Calculated properties

AlGa3Si2O10 in Cm, no. 8 | evGW@r²SCAN | calculated band gap 6.98 eV
Al4SeS3Te2 in Cm, no. 8 | DFT-HSE06 | calculated band gap 3.53 eV
Au3Sb2 in P-3m1, no. 164 | SCAN+rVV10 | calculated band gap 0.00 eV
B1 CdO | HSEsol | calculated band gap 0.77 eV; vs lab value: optical gap 2.5 eV (direct)
Ti3Mo2Pt(110) in P4/mmm, no. 123, 4.4 Å film | DFT-HSE06 | calculated band gap 0.00 eV
CoNiSi4(100) in Pmmn, no. 59, 5.6 Å film | DFT (LDA) | calculated band gap 0.00 eV
HgSbTeI(010) in Cm, no. 8, 6.4 Å film | DFT-PBEsol | calculated band gap 1.01 eV
TaNb3O8 in Immm, (001) surface, 7.0 Å film | DFT-HSE06 | calculated band gap 0.00 eV